DFT results

In2TiO5 (indium titanate) (Cmcm, #63), neutral interstitial Ti, 32-atom supercell, elemental reference states; r2SCAN+D3(BJ)-ATM; defect formation energy: -0.36 eV
SnPtS3Te (Cm), neutral Te-on-Sn antisite (site 2 of 2), 24-atom cell, from the pure elements; r2SCAN+D3(BJ); defect formation energy: 1.93 eV
Ga2RhSc3 (P4/mmm, #123), neutral Sc antisite on the Rh site, 24-atom supercell, elemental reference states; SOGGA (remark: doubtful: it includes the strain energy of another functional's geometry); defect formation energy: 2.57 eV
SrMg3Ag2 (P6/mmm), neutral H interstitial, 36-atom cell, from the pure elements; GGA-PBEsol; defect formation energy: -0.44 eV
CdHgSTe (I212121), neutral Hg vacancy, 32-atom cell, from the pure elements; r2SCAN+SOC (remark: doubtful: it includes the strain energy of another functional's geometry); defect formation energy: 1.93 eV
Cl4Cs3K (Cmmm, #65), neutral Cs antisite on the K site, 32-atom supercell, elemental reference states; AM05 (remark: doubtful: it includes the strain energy of another functional's geometry); defect formation energy: -0.11 eV
Ga9La3Mg2 (C2/m, #12), neutral La antisite on the Ga site (12-fold site), 28-atom supercell, elemental reference states; optPBE-vdW (remark: doubtful: it includes the strain energy of another functional's geometry); defect formation energy: 1.32 eV
Sr2OTe (P4/nmm), neutral O interstitial, 32-atom cell, from the pure elements; GGA-PBEsol; defect formation energy: -1.14 eV
Al5Co6Ti (Cmmm, #65), neutral Al antisite on the Co site (next to 7 Al and 1 Ti), 36-atom supercell, elemental reference states; GGA-PBEsol; defect formation energy: 1.63 eV
Fe5Co7Pt2 (C2/m), neutral Fe-on-Co antisite (next to 6 Co, 7 Fe and 1 Pt), 28-atom cell, from the pure elements; r²SCAN; defect formation energy: 0.25 eV
V2O5 (Fdd2), neutral O vacancy (site 3 of 3), 28-atom cell, O-rich; MS2 (remark: doubtful: it includes the strain energy of another functional's geometry); defect formation energy: 1.77 eV
Rh4Sb3Sr2Y (P-4m2, #115), neutral Sr vacancy, 30-atom supercell, elemental reference states; r²SCAN; defect formation energy: 3.12 eV
Mn4Si2Y (Cmmm, #65), neutral Mn antisite on the Si site, 28-atom supercell, elemental reference states; PET-OMat-S (machine-learned potential); defect formation energy: 2.41 eV
IrNi3Si2 (Pmc21, #26), neutral Si vacancy (next to 4 Ir and 5 Ni), 24-atom supercell, elemental reference states; HSE (remark: doubtful: it includes the strain energy of another functional's geometry); defect formation energy: 3.74 eV
P2Pd4Y (P42/mnm, #136), neutral interstitial Y, 28-atom supercell, elemental reference states; r²SCAN (remark: doubtful: the cell, or its vacuum, may be too small for this result); defect formation energy: 3.54 eV
HgZn3Se3Te (P3m1), neutral Te vacancy, 32-atom cell, from the pure elements; LDA (remark: doubtful: it includes the strain energy of another functional's geometry); defect formation energy: 0.88 eV